DFT results

Sn2Ge3S2Se3 [R3m], at 2 GPa by r²SCAN (remark: without LO-TO splitting) -> highest-frequency Γ mode without LO–TO splitting 257 cm-1
Au4 Pb1 Sb4 Sn1 [C2/m] by optPBE-vdW -> average volume per atom 25.9 Å3/atom
spinel CdIn2O4 [Fd-3m], +0.5% uniaxial strain along [001] by PET-OMat-S (machine-learned potential) (remark: without LO-TO splitting) -> highest-frequency Γ mode without LO–TO splitting 562 cm-1
Al5PAs4 [I-4m2] by r²SCAN -> D_calc 3.452 g/cm^3, average distance from each atom to its closest neighbor 2.436 Å, lattice parameter along the a axis 3.988 Å, c 28.16 Å, mean bond length between the Al site and its 4 nearest neighbours 2.441 Å